First-principles data

Formula	Symmetry	Functional	Result	experiment
OsHfSi	Pnma	r2SCAN	D_calc 13.87 g/cm³; signed distance to the hull of all other phases (positive above) 9 meV per atom; cohesive energy 7.28 eV per atom; density of states at the Fermi level 0.07 per eV per atom	-
FeCr2S4	P-3m1	r2SCAN	D_calc 3.92 g/cm³; cohesive energy 4.24 eV per atom; density of states at the Fermi level 0.433 per eV per atom	FeCr2S4 (daubréelite, Fd-3m): density 3.81 g/cm³ (measured density, natural mineral)